- orthorhombic KLaSiC4N8 (P21212): DFT-r2SCAN average volume per atom 16.6 Å³ per atom